compound  case  method  remark  result
clean RuAl(110) surface  surface Ru atom (bonded to 6 Al and 4 Ru, and to 2 C of the adsorbate; 0.2 Å above the adsorbate-free surface's top heavy atom) beside intact adsorbed tricarbonyl(2,3-dimethylbutadiene)ruthenium, surface coverage 1.00 nm⁻²  r2SCAN ΔSCF on r2SCAN+rVV10 geometries  its lab check passed, but had no case like this; its calibration, in a metal, may not carry over; at best metastable, as a reacted form is lower  core-level Ru 3d5/2 binding energy (from the Fermi level, calibrated to one measured line) 279.24 eV
(2×2)-O_hcp/Ru(0001) at θ_O = 0.25  surface Ru atom (bonded to O and 9 Ru, and to C of the adsorbate; 1.0 Å below the adsorbate-free surface's top heavy atom) beside intact adsorbed AlMe3, surface coverage 0.99 nm⁻²  PBEsol ΔSCF on r2SCAN+rVV10 geometries  its lab check passed, but had no case like this; partly dissociated, with a bond stretched by over 18%; at best metastable, as a reacted form is lower  core-level Ru 3d5/2 binding energy (from the Fermi level, calibrated to one measured line) 280.07 eV; core-level Ru 3d5/2 binding-energy shift (relative to the substrate's own line) 0.07 eV